Simulation summary

crystal, space group, case, theory, remark, result
ordered PdSe0.5S1.5(1 0 0) slab, #4, thickness t = 11.5 Å, MS-PBEl, -, ionization potential 4.80 eV
AlB6N7, #5, "neutral H interstitial (H_i), 56-site supercell, all Δμ = 0 relative to the elemental phases", r2SCAN+D3(BJ), doubtful: the cell isn't fully relaxed, formation energy E_f 4.20 eV
MgTa2O6, P42/mnm, "Mo substituting for Mg, 1 in 4", PBEsol, doubtful: two programs disagree under PBEsol, largest on-site spin moment 1.122 Bohr magnetons
BaSr2FeO5, #71, -, SevenNet-l3i5 (machine-learned potential), -, atomic volume 15.3 Å³ per atom